## a-HfO2 (6.7 OH/nm²), Hf(NO3)4 adsorbed on a full inhibitor layer of acetic acid (bound by AcOH + OH* → C2H3O2* + H2O; 6.7 per nm²), less one molecule per cell,, 1.19 nm² cell
transition-state theory on HSE06-D3(BJ)//r2SCAN+rVV10 results
remark: not checked against measurements; one patch of a glass that a learned potential made; with estimated vibrations
molecular desorption activation energy from the local Arrhenius slope at 250 °C: 1.44 eV
log10[k_des,mol (s⁻¹)] at 150 °C: 3.5
log10[k_des,mol (s⁻¹)] at 250 °C: 6.8
log10[k_des,mol (s⁻¹)] at 350 °C: 9.0

## disordered RuO2 layer on an Ru(0001) substrate, with 3.8 OH per nm² as a model of ruthenium's native oxide, versus an amorphous SiO2 surface with 4.1 OH per nm², initial uptake of dicarbonyl(cyclopentadienyl)(ethyl)ruthenium with no inhibitor, precursor at 10 Pa
transition-state theory on rev-vdW-DF2//r2SCAN+rVV10 (no better than guessing on published processes) results
remark: this method missed its lab check on sticking probabilities; first steps on ideal surfaces, not a film's selectivity; one patch of a glass that a learned potential made; the limits are for a further step that takes 1 s or no time; the slab has a lower form; this approach missed its lab check on selectivity; uptake on SiO2 is rough
lower end of the estimated range of log10 of the oxidised Ru versus SiO2 uptake-rate ratio at 150 °C: 3.2
lower end of the estimated range of log10 of the oxidised Ru versus SiO2 uptake-rate ratio at 250 °C: 0.0
lower end of the estimated range of log10 of the oxidised Ru versus SiO2 uptake-rate ratio at 350 °C: -2.1
upper limit of log10 of the uptake rate on oxidized Ru over that on SiO2 at 150 °C: 4.4
upper limit of log10 of the uptake rate on oxidized Ru over that on SiO2 at 250 °C: 3.6
upper limit of log10 of the uptake rate on oxidized Ru over that on SiO2 at 350 °C: 3.0

## clean (100) surface of TiN, reaction Ru(tmm)(CO)3 → Ru(tmm)(CO)2* + CO* (Ru(tmm)(CO)3 = tricarbonyl(trimethylenemethane)ruthenium) at a full inhibitor layer of butanoic acid (bound by nPrCOOH → C4H7O2* + ½ H2; 5.6 per nm²), less one molecule per cell,, 1.78 nm² cell
rev-vdW-DF2//r2SCAN+rVV10 results
remark: not checked against measurements; a higher saddle may lie on the way; from a constrained structure, not a true saddle
saddle-point energy relative to the isolated reactants: 2.51 eV
transition-state energy difference between the inhibited and uninhibited surfaces (inhibited − uninhibited, each at its best site): 2.81 eV

## native oxide of Co metal (wurtzite CoO(0001) model, 5.7 bridging OH groups per nm²), reaction Ru(cymene)(chd) → Ru(cymene)* + chd (Ru(cymene)(chd) = (1,3-cyclohexadiene)(p-cymene)ruthenium), 1.40 nm² cell
rev-vdW-DF2//r2SCAN+rVV10 results
remark: not checked against measurements; its electronic state is in doubt; this method nearly closes the oxide's gap
net reaction energy with reactants and products at infinite separation: 0.36 eV
desorption energy of the gaseous by-product: 0.55 eV

## clean ruthenium (0001) surface, reaction C8H20NSi* → CH2* + C7H18NSi* at a full inhibitor layer of butyl(dimethylamino)dimethylsilane (bound by SiMe2(nBu)(NMe2) → SiC8H20N* + ½ H2; 1.9 per nm²), 1.57 nm² cell
transition-state theory on rev-vdW-DF2//r2SCAN+rVV10 results
remark: r2SCAN+rVV10 missed its lab check on layers' densities and losses; the products may lie far above their lowest places; with estimated vibrations
log10 of the reverse rate constant in s⁻¹ at 250 °C: 7.1

## bare W(110), reaction MoOF4 → MoOF4* (between the inhibitors) at a full inhibitor layer of butanethiol (bound by BuSH → C4H9S* + ½ H2; 6.1 per nm²), less one molecule per cell,, 1.48 nm² cell
r2SCAN+rVV10 results
remark: not checked against measurements; the reference layer relaxed to a lower form
adsorbed-product state energy with respect to the isolated reactants: -3.00 eV

## (0001)-oriented β-Si3N4 surface functionalized with chlorine at 6.0 atoms/nm² and NH at 6.0 groups/nm², HfCl4 adsorbed, 1.50 nm² cell
optB88-vdW//r2SCAN+rVV10 results
remark: not checked against measurements
molecular ΔE_ads (negative for binding): -0.44 eV

## OH/H-terminated Si0.5Ge0.5(100) (Si-OH and Ge-H on every dimer, alternating from side to side along the row), reaction Ru(tmm)(CO)3 → Ru(tmm)(CO)2* + CO (Ru(tmm)(CO)3 = tricarbonyl(trimethylenemethane)ruthenium) at a full inhibitor layer of (dimethylamino)trimethylsilane (bound by SiMe3(NMe2) + H* → SiC3H9* + C2H7N; 3.3 per nm²), 1.22 nm² cell, gas at 10 Pa
transition-state theory on r2SCAN+rVV10 results
remark: not checked against measurements; from a constrained structure, not a true saddle; one random arrangement of the alloy; the final products' energy is unknown; with estimated vibrations
base-10 logarithm of the per-site net rate in s⁻¹ at 150 °C, assuming no competing reactions: -70.7
base-10 logarithm of the per-site net rate in s⁻¹ at 250 °C, assuming no competing reactions: -57.5
base-10 logarithm of the per-site net rate in s⁻¹ at 350 °C, assuming no competing reactions: -48.5

## clean copper (111) surface, reaction CoCp(CO)2 → Co(CO)2* + C5H5* (CoCp(CO)2 = dicarbonyl(cyclopentadienyl)cobalt) at a full inhibitor layer of butanethiol (bound by BuSH → C4H9S* + ½ H2; 6.1 per nm²), 1.48 nm² cell
optB88-vdW//r2SCAN+rVV10 results
remark: not checked against measurements; a structure isn't fully relaxed; from a constrained structure, not a true saddle; the inhibitors move aside, over an unknown barrier
saddle-point energy relative to the isolated reactants: 6.17 eV
activation barrier from the adsorbed state: 6.69 eV
transition-state energy difference between the inhibited and uninhibited surfaces (inhibited − uninhibited, each at its best site): 6.56 eV

## amorphous WO3 with an OH density of 4.1 nm⁻², as a model of native W oxide, reaction [C4H9O3P]H* + HfCl4 → [C4H9O3P]HfCl3* + HCl at a full inhibitor layer of butylphosphonic acid (bound by BuPO3H2 + OH* → PC4H10O3* + H2O; 1.4 per nm²), 1.46 nm² cell, gas at 10 Pa
transition-state theory on ωB97M-V//r2SCAN+rVV10 results
remark: not checked against measurements; an unconfirmed saddle; one patch of a glass that a learned potential made; with estimated vibrations
base-10 logarithm of the per-site net rate in s⁻¹ at 150 °C, assuming no competing reactions: 4.2
base-10 logarithm of the per-site net rate in s⁻¹ at 250 °C, assuming no competing reactions: 4.1
base-10 logarithm of the per-site net rate in s⁻¹ at 350 °C, assuming no competing reactions: 4.0

## amorphous SiO2 with 4.1 OH per nm², reaction C10H23Si* + H2 → C10H24Si + H* at a full inhibitor layer of (dimethylamino)dimethyl(octyl)silane (bound by SiMe2(nOct)(NMe2) + H* → SiC10H23* + C2H7N; 2.8 per nm²), 1.45 nm² cell, gas at 10 Pa
transition-state theory on r2SCAN+rVV10 results
remark: this method missed its lab check on layers' densities and losses; one patch of a glass that a learned potential made; the reference surface relaxed to a lower form; the slab has a lower form
Arrhenius activation energy for desorption of the gaseous product at 250 °C: 0.90 eV
log10 of the pre-exponential factor for product desorption in s⁻¹ at 250 °C: 19.3
log10(k_des/s⁻¹) of the gaseous product at 250 °C: 10.7

## a-Al2O3 (7.2 OH/nm²), reaction O-[C4H11Si]* + MoO2Cl2 → O-MoOCl2(O[C4H11Si])* at a full inhibitor layer of butylsilane (bound by SiH3(nBu) + H* → SiC4H11* + H2; 2.7 per nm²), less one molecule per cell,, 1.11 nm² cell, gas at 10 Pa
transition-state theory on optB88-vdW//r2SCAN+rVV10 results
remark: not checked against measurements; an unconfirmed saddle; one patch of a glass that a learned potential made; the slab has a lower form; the top may be a constrained point on the way into the layer; with estimated vibrations
decadic logarithm of the rate coefficient in s⁻¹ for reaction out of the adsorbed state at 400 °C: 7.8

## OH-terminated 4H-SiC(0001) (one OH per surface Si atom), reaction O-H* + HfCp(NMe2)3 → O-Hf(C5H5)(NMe2)2* + HNMe2 (HfCp(NMe2)3 = (cyclopentadienyl)tris(dimethylamido)hafnium), 0.98 nm² cell, gas at 10 Pa
transition-state theory on optB88-vdW//r2SCAN+rVV10 results
remark: r2SCAN+rVV10 missed its lab check on sticking probabilities; a higher saddle may lie on the way; on the hexagonally stacked one of this polytype's two terraces
Arrhenius E_a of the reaction from the adsorbed state at 250 °C: 0.15 eV
decadic logarithm of the rate coefficient in s⁻¹ for reaction out of the adsorbed state at 250 °C: 10.0
log10 γ (γ = reaction probability per collision) at 250 °C: -0.8

## Si(100)-(2×1), with one H on each dimer atom, carrying the product of Ru(chd)(CO)3 → Ru(chd)(CO)2* + CO, H2 adsorbed, 1.18 nm² cell
transition-state theory on r2SCAN+rVV10 results
remark: not checked against measurements
log10 of the pre-exponential factor for molecular desorption in s⁻¹ at 250 °C: 12.4
log10[k_des,mol (s⁻¹)] at 150 °C: 12.8
log10[k_des,mol (s⁻¹)] at 250 °C: 12.7
log10[k_des,mol (s⁻¹)] at 350 °C: 12.7
log10[k_des,mol (s⁻¹)] at 450 °C: 12.6

## clean molybdenum (110) surface, MoCl5 adsorbed on a full inhibitor layer of butyltrihydroxysilane (bound by Si(nBu)(OH)3 → SiC4H11O3* + ½ H2; 5.2 per nm²), less one molecule per cell,, 1.54 nm² cell
transition-state theory on r2SCAN+rVV10 results
remark: not checked against measurements; each molecule is taken to wait as the bound ion; the adsorbed precursor is ionized, so this holds only at about one per cell; the reference layer relaxed to a lower form; with estimated vibrations
molecular desorption activation energy from the local Arrhenius slope at 400 °C: 1.91 eV
log10 of the pre-exponential factor for molecular desorption in s⁻¹ at 400 °C: 16.8
log10[k_des,mol (s⁻¹)] at 250 °C: -1.6
log10[k_des,mol (s⁻¹)] at 400 °C: 2.6
log10[k_des,mol (s⁻¹)] at 550 °C: 5.2

## bare Co(0001), reaction [C4H9O3P]H* + Hf(NMe2)4 → [C4H9O3P]Hf(NMe2)3* + HNMe2 (Hf(NMe2)4 = tetrakis(dimethylamido)hafnium) at a full inhibitor layer of butylphosphonic acid (bound by BuPO3H2 → PC4H10O3* + ½ H2; 5.4 per nm²), less one molecule per cell,, 1.47 nm² cell
optB88-vdW//r2SCAN+rVV10 results
remark: not checked against measurements; an unconfirmed saddle
saddle-point energy relative to the isolated reactants: 0.94 eV
activation barrier from the adsorbed state: 1.90 eV

## clean tungsten-terminated WC(0001), reaction [C6H6N]* + Ru(tmm)(CO)3 → [C6H6N]Ru(tmm)(CO)2* + CO (Ru(tmm)(CO)3 = tricarbonyl(trimethylenemethane)ruthenium) at a full inhibitor layer of aniline (bound by aniline → C6H6N* + ½ H2; 3.4 per nm²), less one molecule per cell,, 0.88 nm² cell
r2SCAN+rVV10 results
remark: not checked against measurements; the layer has a lower form
adsorbed-product state energy with respect to the isolated reactants: -1.85 eV
net reaction energy with reactants and products at infinite separation: 0.66 eV

## amorphous RuO2 film on Ru(0001) bearing 3.8 OH/nm² (model of the native oxide on Ru), tetrakis(dimethylamido)hafnium adsorbed on a full inhibitor layer of pyridine (bound by pyridine → pyridine*; 1.9 per nm²), 1.57 nm² cell, gas at 10 Pa
transition-state theory on rev-vdW-DF2//r2SCAN+rVV10 results
remark: not checked against measurements; its electronic state is in doubt; one patch of a glass that a learned potential made; the reference layer relaxed to a lower form; with estimated vibrations
log₁₀ of the equilibrium fractional surface coverage of the undissociated molecule at 250 °C, reactions excluded: -7.3